## BiBr3 in C2/m
r2SCAN+rVV10 results
minimum first-shell coordination distance d_min of Bi: 2.871 Å
longest center-to-vertex distance in the Bi coordination polyhedron: 2.878 Å

## BiIn₂SbSe₄ in #10
r2SCAN results
minimum first-shell coordination distance d_min of Bi: 2.978 Å
longest center-to-vertex distance in the Bi coordination polyhedron: 2.979 Å

## Ba2BiTaO6 in C2/m
r2SCAN results
minimum first-shell coordination distance d_min of Bi: 2.343 Å
longest center-to-vertex distance in the Bi coordination polyhedron: 2.346 Å

## BiYNa₂O₄ in #10
r2SCAN results
minimum first-shell coordination distance d_min of Bi: 2.390 Å
longest center-to-vertex distance in the Bi coordination polyhedron: 2.395 Å

## BiNbO₄ (bismuth niobate) in #15
HSE06 results
minimum first-shell coordination distance d_min of Bi: 2.364 Å
longest center-to-vertex distance in the Bi coordination polyhedron: 2.593 Å